Calculated properties

crystal  system  method  remark  initial-state O 1s binding-energy shift (relative to its element's mean in the defect-free film) [eV]  initial-state O 1s binding-energy shift (relative to the same atom without the defect) [eV]
reduced-density amorphous InGaZnO$_4$ (ρ = 5.24 g cm⁻³)  O atom (neighbours Ga at 1.98 Å (which has 5 O), In at 2.19 Å (4 O), In at 2.21 Å (5 O), In at 2.23 Å (5 O); 2.47 Å from the defect) at an O vacancy holding two H (charge 0; as two H on metals; the missing O was bonded to 2 In and 1 Ga; nearest metals Ga at 1.8 Å, In at 2.3 Å, In at 2.4 Å, Ga at 3.2 Å and Ga at 3.4 Å)  r2SCAN  not checked against measurements; a learned potential made the glass; with the core hole its sign may differ  0.64  0.52